ZnAl2Te4 (P-42m); DFT-r2SCAN; formation energy: -0.57 eV per atom
K4Pt2Se3S (C2); DFT-r2SCAN; formation energy: -1.09 eV per atom
Ta3Mg (P4/mmm); DFT-HSE06; formation energy: 0.22 eV per atom
CaNiPd (Imma); DFT-r2SCAN; formation energy: -0.43 eV per atom
W4Cu3 (P6/mmm); LAK (remark: doubtful: it includes the strain energy of another functional's geometry); formation energy: 0.38 eV per atom
Na2AuCoO4 (Pm); DFT-r2SCAN; formation energy: -1.16 eV per atom
rhombohedral InGa₃Al₄Sb₈ (R3m); BLYP (remark: doubtful: it includes the strain energy of another functional's geometry); formation energy: -0.26 eV per atom
trigonal HfCrSi₂C₄ (P3m1); DFT (LDA) (remark: doubtful: it includes the strain energy of another functional's geometry); formation energy: 0.08 eV per atom
CaLaSe2 (P4/mmm); DFT-r2SCAN; formation energy: -2.25 eV per atom
monoclinic BaSrMg₂Zn₄Ge₄ (C2/m); DFT-PBEsol; formation energy: -0.36 eV per atom
monoclinic SrCa₃Sn₂O₈ (Pm); r2SCAN+D3(BJ)-ATM; formation energy: -2.75 eV per atom
BiSb3Se2Te4 (Pm); rVV10; formation energy: -0.21 eV per atom
rhombohedral LiCdSeCl (R3m); DFT (LDA) (remark: doubtful: it includes the strain energy of another functional's geometry); formation energy: -1.15 eV per atom
trigonal Hf₃TiP₄ (P3m1); SevenNet-l3i5 (machine-learned potential); formation energy: -1.29 eV per atom
tetragonal LaCu₂SnGe (I4mm); DFT-r2SCAN; formation energy: -0.53 eV per atom
CsRbHfCl6 (F-43m); DFT-PBEsol; formation energy: -2.07 eV per atom
TaZrC2 (R3m); DFT-PBEsol; formation energy: -0.58 eV per atom
trigonal BeCd₂Hg₃Te₆ (P3m1); DFT-PBEsol; formation energy: -0.21 eV per atom
L12 TaRh₃; DFT-HSE06; formation energy: -0.81 eV per atom
Pb3Sn3Se2S4 (P1); BEEF-vdW; formation energy: -0.50 eV per atom
monoclinic MoGaO₃ (P2₁/m); DFT (LDA) (remark: not the ground state; doubtful: it includes the strain energy of another functional's geometry); formation energy: -1.58 eV per atom
monoclinic Sr₃Zn₂P₄ (C2/m); DFT (LDA) (remark: doubtful: it includes the strain energy of another functional's geometry); formation energy: -0.90 eV per atom
orthorhombic Y₂AuGe (Amm2); AM05; formation energy: -0.90 eV per atom
monoclinic TaNbV₃ (Cm); PET-MAD-S 1.6 (machine-learned potential); formation energy: 0.04 eV per atom